Calculated properties

MoO2Cl2 on clean NiAl(110) (intact molecule, surface coverage 1.08 nm^-2) was studied in r2SCAN+rVV10, where its net Bader charge of the adsorbate equals -2.13 e and its ΔΦ_ads equals 0.31 eV.

acetylacetone (enol) adsorbed on Ru(0001), with a quarter layer of O in hcp hollows (2×2) (intact molecule, surface coverage 0.99 nm^-2) was studied in r2SCAN+rVV10, where its net Bader charge of the adsorbate equals 0.04 e and its ΔΦ_ads equals -1.60 eV.

Within ωB97M-V/C-PCM//B3LYP-D4 with no outer waters, the aqueous half-reaction [CrO2F2(OH)]⁻ + H2O + 3 H⁺ + 3 e⁻ ⇌ [CrF2(OH)2(H2O)2]⁻ (remark: the same calculation in ωB97M-V/SMD missed its lab check) is found to have a standard reduction potential vs. SHE of 1.52 V.

Within PBEsol ΔSCF on r2SCAN+rVV10 geometries, a surface Ga atom (bonded to 3 O, and to O of the adsorbate; 1.2 Å below the adsorbate-free surface's top heavy atom) beside reacted MeOH (split into CH3O (on Ga) and H (on O)) on am-InGaZnO4 with a surface OH concentration of 6.9 per nm² (0.86 nm⁻² coverage) (remark: its lab check passed, but had no case like this; one small patch, and a learned potential made the glass; the surface is metastable, as it has a lower form; other products may be lower) is found to have a Ga 2p3/2 chemical shift referenced to the substrate's own Ga 2p3/2 line of 0.37 eV.

Sr4Bi3 [I-43d] (at the r2SCAN equilibrium geometry) was studied in LAK (remark: without dispersion, so weakly bound layers or chains may lie too far apart), where its ρ₀λ figure of merit in the constant-mean-free-path approximation equals 40.8 ×10⁻¹⁶ Ω m².

an overlayer of N(CH3)2 on the Si-terminated hexagonal MoSi2(10-11) surface (surface cell area 1.07 nm²) was studied in r2SCAN+rVV10//rev-vdW-DF2 (remark: not checked against measurements; the surface itself rearranges), where its adlayer formation energy per adsorbate at 3.7 nm⁻², from CH4(g), NH3(g) and H2(g) equals 1.26 eV, its adlayer formation energy per adsorbate at 4.7 nm⁻², from CH4(g), NH3(g) and H2(g) equals 1.38 eV, its adlayer formation energy per adsorbate at 5.6 nm⁻², from CH4(g), NH3(g) and H2(g) equals 1.58 eV and its adlayer formation energy per adsorbate at 6.6 nm⁻², from CH4(g), NH3(g) and H2(g) equals 2.00 eV.

Within r2SCAN on HSE06 geometries, O on As's site next to a vacancy of Ga in zinc-blende GaAs [F-43m] (charge -1, spin 1/2, about Cs symmetry, nucleus: As with 4 Ga at 2.45 to 2.47 Å, 4.16 Å from the atom with the most spin, mean of 2 alike, the higher in isotropic coupling's size of 2 such) (remark: the isotropic part lacks core polarization; in a test radical the isotropic part was over 25% off the all-electron value) is found to have a ⁷⁵As isotropic hfcc of 13.0 MHz and an axial hyperfine interaction parameter b for ⁷⁵As (where A∥ = a + 2b) of 10.6 MHz.

Within PBE0-D3(BJ)//ωB97X-D3(BJ), the gas-phase dissociative ionization e⁻ + Ni(CO)(PH3) → Ni(CO) + PH3⁺ + 2 e⁻ (remark: not checked against measurements) is found to have a 0 K thermochemical threshold energy of 11.28 eV.

CaPtAl [Pnma] (r2SCAN-relaxed structure, b < a < c) was studied in PBEsol + Boltzmann transport with a constant relaxation time (remark: the same calculation in r2SCAN missed its lab check on Hall coefficients for a constant mean free path; the mean Hall coefficient's sign depends on the scattering that is assumed; so anisotropic that a polycrystal's value can lie far from the mean), where its low-field Hall coefficient R0 for H ∥ a at T = 295 K equals 3.94 ×10⁻¹⁰ m³/C, its weak-field ordinary Hall coefficient at 295 K with the magnetic field along the b axis equals 0.096 ×10⁻¹⁰ m³/C, its low-field ordinary RH (295 K, H ∥ c) equals 2.78 ×10⁻¹⁰ m³/C and its ordinary RH at 295 K (low-field limit, directional average, negative if electron-like) equals 2.27 ×10⁻¹⁰ m³/C.

V_In in CuAu-I ordered In0.5Ga0.5As (spin magnetic moments of 2 and 1 μB in charge states -1 and -2, respectively) was studied in DD-r2SCAN (remark: such barriers missed their lab check, and real ones can be far lower), where its classical barrier for electron capture at charge state -1 (configuration-coordinate diagram) equals 0.00 eV, its nonradiative electron capture barrier in the Marcus approximation, charge state -1 before capture equals 0.00 eV and its hole capture barrier from Marcus theory (initial charge state -2) equals 0.24 eV.

Within DFT-HSE06, cobalt adatom on free-standing single-layer phosphorene (remark: the same atoms are lower as another defect; such sites, shapes and spins missed their lab check) is found to have a height of the Co atom above the outermost atomic plane (q = 0) of 1.28 angstrom, a Co Bader charge, charge state 0 of 0.39 e, a net spin magnetic moment (q = -1) of 2 μ_B, a shortest Co–P bond length, charge state -1 of 2.30 angstrom and a Co Bader charge, charge state -1 of 0.43 e.

the solution-phase oxidation by HO2⁻ of the Ge–Si linkage in GeH(SiH3)(OH)–SiH3 (a cluster mimicking SiGe, with water as solvent) (explicit solvation by 3 extra waters, 1 molar etchant, oxidation in more than one elementary step) was studied in ωB97M-V/SMD//B3LYP-D4 (remark: this method missed its lab check; the change with temperature is unreliable; ωB97M-V's barriers for Ge and SiGe are far above those from measured etch rates), where its free energy of activation ΔG_act (80 °C, max. rise from reactants or any prior minimum) equals 44.3 kJ mol⁻¹ and its log10 of the per-bond transition state theory rate in s⁻¹ at 80 °C in 1 M etchant equals 6.3.

The recoil ejection of F from the surface of initially bare TiN(100), then modified (N replaced by 3 F: 5.6 per nm²) (F atom 0.02 Å below the topmost atom, with 1 F-Ti bond to the surface, recoil along the outward surface normal, 0.71 nm² cell, 0 K) was studied in RPBE on r2SCAN geometries (remark: not checked against measurements), where its rigid dissociation energy for loss of neutral F (no atoms relaxed) equals 5.95 eV.

gaseous P(iPr)Cl2 (name: dichloro(isopropyl)phosphine) was studied in CCSD(T)//ωB97X-D3(BJ) (remark: not checked against measurements), where its adiabatic ionisation potential (AIP) equals 8.84 eV, its adiabatic electron affinity equals 0.94 eV and its vertical detachment energy of the anion equals 3.08 eV.

Within ωB97M-V//ωB97X-D3(BJ), gaseous Mg(OiPr) (name: isopropoxomagnesium) (remark: not checked against measurements) is found to have an adiabatic ionization potential with rearrangement of the cation of 7.02 eV.

the gas-phase dissociative ionization e⁻ + nBuNH2 → nPr⁺ (rearranged) + CH2NH2 + 2 e⁻ (parent molecule: butylamine) was studied in r2SCAN-D4//ωB97X-D3(BJ), where its 0 K thermochemical threshold energy equals 10.30 eV.

Within DFT-r2SCAN, Si on Ru's site in a stack of amorphous HfO2 between Ru(0001) electrodes (in the electrode's outer plane at interface 1, at a site bonded to 1 Hf + 9 Ru, 10.5×10¹³ per cm²) (remark: one site in one model) is found to have a length of the shortest bond formed by the Si atom, with Ru of 2.45 angstrom and a Bader effective charge of the Si atom (negative = electrons gained) of 0.04 e.

Within DD-PBE0, F on O's site in amorphous In-Zn oxide (In:Zn = 1:3) (Fermi level at the conduction band minimum, against ½F2 and ½O2) (remark: a learned potential made the glass; not checked against measurements; the sites that gave a value needn't be typical; some sites trap no further electrons; some of its traps are shallow in r2SCAN, and may ionise in a larger cell) is found to have a standard deviation of the formation energy over sites, charge state -1 of 0.80 eV.

interstitial O in non-crystalline Ga2O3 (at a site where it relaxes in charge state 0 to a peroxide ion, with O–Ga bonds of 1.92 and 2.08 Å on one O and 1.89 and 2.10 Å on the other) was studied in DFT-r2SCAN (remark: a learned potential made the glass; not checked against measurements, and a related check on crystals missed; one site in one model; includes a lasting rearrangement of the glass), where its charge-state transition level (0/-2) referenced to the VBM equals 1.03 eV.

Within r2SCAN+rVV10, the reaction HfI4 → HfI3* + I* on bare copper(111) (0.88 nm² supercell) (remark: this method missed its lab check on barriers) is found to have an Ea from the adsorbed state of 0.20 eV and a TS energy relative to separated reactants of -2.63 eV.

a freestanding HfO2 membrane with (010) faces and 6 cation layers, derived from the polar oIII polymorph (Pca2_1) (P ∥ c, 2 H2O(ads) per face, 26 Å² cell) was studied in r2SCAN+rVV10 (remark: not checked against measurements), where its cation layer 1–2 spacing change vs. bulk (layer 1 at surface, avg. of both sides) equals -1.3 %, its cation layer 2–3 spacing change vs. bulk (layer 1 at surface, avg. of both sides) equals 0.0 % and its cation layer 3–4 spacing change vs. bulk (layer 1 at surface, avg. of both sides) equals -0.3 %.

Within r2SCAN + Landauer transport, the [010]-tilt symmetric (107) grain boundary in WSi2 (C11b structure) (remark: this method missed its lab check on pure metals' clean boundaries; sensitive to the cell, as the crystal has few channels; may not be converged) is found to have a RA of 9.78 fΩ m², an average probability of electron reflection of 59.4 % and a Landauer conductance divided by cross-sectional area of 0.06070 ×10¹⁵ S/m².

Within harmonic transition-state theory on RPBE//rev-vdW-DF2, the reaction RhCl3* + Al* → RhCl2* + AlCl* on Rh(111) (remark: no saddle, as the path falls straight to the products) is found to have a base-10 logarithm of the per-site forward rate constant in s⁻¹ at 200 °C and unit coverages of 13.0, a base-10 logarithm of the per-site forward rate constant in s⁻¹ at 300 °C and unit coverages of 13.1 and a base-10 logarithm of the per-site forward rate constant in s⁻¹ at 400 °C and unit coverages of 13.1.

Within PBE0-D3(BJ)//ωB97X-D3(BJ), the gas-phase dissociative ionization e⁻ + Ru(EtCp)Me(CO)2 → RuMe(CO)2 + EtCp⁺ + 2 e⁻ (remark: not checked against measurements; a ground state's spin is unsure) is found to have a 0 K thermochemical threshold energy of 11.91 eV.

Within HSE06 on r2SCAN geometries, an O atom (bonded to 3 In and 1 Zn; 3.86 Å from the defect) at an O vacancy holding two H (charge +2; as one H on metal and a hydroxyl; the missing O was bonded to 4 In; nearest metals In at 2.0 Å, In at 2.3 Å, In at 2.4 Å, In at 2.7 Å and In at 3.6 Å) in amorphous In-Ga-Zn-O (In:Ga:Zn = 2:1:1) (remark: such values missed their lab check; a learned potential made the glass) is found to have a ¹⁷O NMR quadrupolar coupling parameter C_Q of -2.22 MHz.

Within HSE06-D3(BJ)//r2SCAN+rVV10, the reaction ZnCl2(py)* + 2 H* (on O) → Zn vacancy holding 2 H + ZnCl2(py)(g) (py = pyridine) at a top Zn atom (originally bonded to 3 O) on pristine wurtzite ZnO(10-10) (1.34 nm² surface cell) (remark: not checked against measurements; a state may be metastable) is found to have a desorption energy of the etching product of 3.27 eV.

MoO2Cl2 adsorbed on a full inhibitor layer of acetic acid (bound by AcOH + OH* → C2H3O2* + H2O; 3.9 per nm²), less one molecule per cell, on amorphous Ta2O5 film surface with an areal OH density of 4.7/nm² (1.27 nm² supercell) was studied in transition-state theory on HSE06-D3(BJ)//r2SCAN+rVV10 (remark: not checked against measurements; one patch of a glass that a learned potential made; the slab has a lower form; with estimated vibrations), where its activation energy for molecular desorption from the Arrhenius equation at 400 °C equals 1.90 eV, its 250 °C rate constant for desorption as the intact molecule, as log10(k/s⁻¹) equals 0.6, its 400 °C rate constant for desorption as the intact molecule, as log10(k/s⁻¹) equals 4.6 and its 550 °C rate constant for desorption as the intact molecule, as log10(k/s⁻¹) equals 7.2.

Within a collision-limit estimate on PBE0-D3(BJ), the gas-phase reaction GaH2(OH) → GaH2 + OH (remark: not checked against measurements) is found to have a log10 of an upper bound on the high-pressure rate constant in s⁻¹ at 200 °C of -30.6, a log10 of an upper bound on the high-pressure rate constant in s⁻¹ at 300 °C of -22.2 and a log10 of an upper bound on the high-pressure rate constant in s⁻¹ at 400 °C of -16.3.

Within scalar-relativistic ωB97M-V, a pair of neutral Cr and Ag atoms in vacuum (lowest state identified, atoms colliding head-on, vs. initial relative kinetic energy) (remark: not checked against measurements) is found to have a distance of closest approach at 1 eV of 1.964 angstrom, a distance of closest approach at 3 eV of 1.831 angstrom, a distance of closest approach at 10 eV of 1.599 angstrom, a distance of closest approach at 30 eV of 1.345 angstrom, a distance of closest approach at 100 eV of 1.055 angstrom and a distance of closest approach at 300 eV of 0.819 angstrom.

Within RPBE, Ni ad-cluster of 3 atoms on Ag(111) (lowest-lying isomer found, unreacted with the support) (remark: the same calculation in r2SCAN+rVV10 missed its lab check) is found to have a binding energy per atom relative to isolated adatoms (positive = bound) of 0.63 eV, a dissociation energy for loss of one atom as an isolated adatom of 1.22 eV, a formation energy per atom with respect to bulk metal of 1.45 eV and an E_bind per atom, free-atom reference (positive = stable) of 2.68 eV.

The initial uptake of tricarbonyl(trimethylenemethane)ruthenium after the inhibitor butylphosphonic acid (100 Pa; a layer with a one-molecule gap in each cell wherever it stays) on clean Mo(110) vs. amorphous SiO2 with 4.1 OH/nm² (precursor pressure of 10 Pa) was studied in transition-state theory on r2SCAN+rVV10 (no better than guessing on published processes) (remark: this method missed its lab check on sticking probabilities; first steps on ideal surfaces, not a film's selectivity; one patch of a glass that a learned potential made; the reference surface relaxed to a lower form; the slab has a lower form; this approach missed its lab check on selectivity; uptake on Mo(110) may be too low; uptake on SiO2 may be too high), where its base-10 logarithm of the uptake rate on Mo(110) relative to SiO2 at 150 °C equals -45.0, its base-10 logarithm of the uptake rate on Mo(110) relative to SiO2 at 250 °C equals -36.7 and its base-10 logarithm of the uptake rate on Mo(110) relative to SiO2 at 350 °C equals -30.9.

Within r2SCAN on r2SCAN+rVV10 geometries, a C atom (in C3H6O2; bonded to 2 O and C, and to Si of the surface) of reacted EtCOOH (inserted into a surface Si-Si bond) on Si(100)-(2×1), with one H on each dimer atom (coverage 0.85 per nm²) (remark: other products may be lower) is found to have a Q_Bader of C (ground state) of 0.48 e, an atoms-in-molecules (AIM) charge on C with the core vacancy present and its charge counted of -0.24 e and a gain in QTAIM electron population of the adsorbate due to the core hole (exaggerates the charge transfer) of 0.35.